[r²SCAN] a regular O atom near the interface of SiO2 on Si(110), 0.6 Å into the amorphous SiO2 from interface 2, total charge +1, reaction: H in a bond of the channel → H on the interface's O (remark: one path at one site in one model; may include a change elsewhere in the stack; not checked against measurements): forward activation energy = 1.36 eV, reverse reaction barrier = 1.14 eV, E_FS − E_IS = 0.21 eV